Calculated properties

## monoclinic MgAl$_{2}$Se$_{2}$S$_{2}$ (P2)
PBEsol results
bulk modulus: 45 GPa

## Cs2SCl4Br2 (I4/mmm)
PBEsol results
mean electron effective mass: 0.52 electron masses

## rhombohedral MgAl$_{4}$As$_{4}$Se (R3m)
PET-OMat-S (machine-learned potential) results
bulk modulus: 62 GPa

## BiSbSTe2 (Cm)
LDA results
mean electron effective mass: 0.14 electron masses